Within r2SCAN+rVV10, 1T-manganese diselenide is found to have a magnetic moment of 1.01 μB per atom. Experiment gives MnSe2 (P-3m1) a saturation moment per atom of 1.3 μB (monolayer, film, approximate, MBE-grown on GaSe-seeded GaAs).
Within PBEsol+DMFT, Co2TeSeS2 in Pm, no. 6 (1 + 1 superlattice) is found to have a calculated band-gap energy of 0.00 eV.
Within TASK, Ba2AlGaSn2H2 in P3m1, no. 156 (1 + 1 superlattice) is found to have a CBM effective mass of 0.08 m₀.
Within GGA-PBEsol, B2 NiMn in Pm-3m is found to have a magnetic moment of 2.15 μB per atom.
Within LAK, In2AsP in Cm is found to have a mean atomic volume of 28.3 A^3/atom.
ScInTe2 in P-3m1 (1 + 1 superlattice) was studied in HSE (remark: doubtful: it includes the strain energy of another functional's geometry), where its E_form equals -0.99 eV per atom.
La4Zn2Al in R-3m, no. 166 was studied in HSE, where its calculated band-gap energy equals 0.00 eV.
MnCo2Sn in Fm-3m was studied in PBEsol+DMFT, where its largest local d moment surviving at long times in the paramagnet equals 3.515 Bohr magnetons and its largest instantaneous d-shell magnetic moment equals 3.670 Bohr magnetons.
Ta3Ga in Cmcm, no. 63 was studied in optB86b-vdW, where its DOS near EF (about ±0.4 eV) equals 0.580 states/eV per atom.
Within mBJ, tin disulfide (SnS2) in I-42d, no. 122 (remark: doubtful) is found to have a hole effective mass (harmonic mean over directions) of 1.098 m₀.
CsNiS2 in R-3m, no. 166 was studied in GGA-PBEsol, where its magnetic moment equals 0.24 μB per atom.
Within GGA-PBEsol, Co8NiPd in Pmmn, no. 59 (2 + 2 superlattice) is found to have an E_form of 0.04 eV per atom.
Within HSE, TiNi4 in R-3m, no. 166 (remark: doubtful: the cell isn't fully relaxed) is found to have an E_form of -0.02 eV per atom.
Within GGA-PBEsol, WCo4Pt in F-43m, no. 216 is found to have a mean atomic volume of 11.6 A^3/atom.
cadmoselite (cadmium selenide) was studied in PET-OMAD-S (machine-learned potential), where its C44 equals 12.45 GPa, its polycrystalline Poisson's ratio ν (Hill average) equals 0.373, its longitudinal sound speed in the polycrystalline material equals 3.528 km s⁻¹, its polycrystalline shear wave velocity equals 1.587 km s⁻¹ and its ΘD (elastic) equals 175.1 K. In experiments on CdSe (P63mc), the C44 is 13.15 GPa (wurtzite, single crystal, 298 K, adiabatic), the Poisson's ratio is 0.37, the longitudinal speed of sound is 3.86 km/s (single crystal, 300 K, piezoelectrically active mode), the transverse speed of sound is 1.59 km/s and the Debye temperature is 180 K.
tantalum diselenide (TaSe2) in R-3m, no. 166 was studied in rVV10, where its DOS near EF (about ±0.4 eV) equals 0.510 states/eV per atom.
Sr2Sb2O4BrCl in P-1 (2 + 2 superlattice) was studied in GGA-PBEsol, where its E_form equals -2.13 eV per atom.
Within r²SCAN, Al2PBi in R-3m is found to have an E_form of -0.06 eV per atom.
Li2SiTe3 in Imm2, no. 44 was studied in TM (remark: doubtful: it includes the strain energy of another functional's geometry), where its E_form equals -0.51 eV per atom.
Within HSE12, Nb2IrPtSi2 in P2_1/c, no. 14 (2 + 2 superlattice) is found to have a calculated band-gap energy of 0.00 eV.
LaTaFeSn2 in Cmme (1 + 1 superlattice) was studied in GGA-PBEsol, where its DOS near EF (about ±0.4 eV) equals 0.733 states/eV per atom, its electron spin polarization in an energy window around EF equals -7.22 % and its maximum local spin moment equals 2.439 Bohr magnetons.
PdNi3 in P63/mmc was studied in r²SCAN, where its ρ_calc equals 9.951 g/cm^3, its mean nearest-neighbour (NN) spacing equals 2.488 Å, its length of lattice vector a equals 5.081 Å, its c equals 4.217 Å and its average distance d_avg from Pd to the 12 nearest atoms equals 2.566 Å.
Within r2SCAN+D3(BJ), NaCaSb in F-43m, no. 216 is found to have an E_form of -0.95 eV per atom.
Within HSE, YCu3As2 in P-3m1, no. 164 is found to have a calculated band-gap energy of 0.00 eV.